{"compound": "Lu3Ni8Al", "space_group": "No. 194", "system": "r2SCAN lattice parameters and atomic positions", "method": "r2SCAN + spin-orbit coupling", "v_F (Fermi-surface average) [×10⁵ m/s]": 2.09}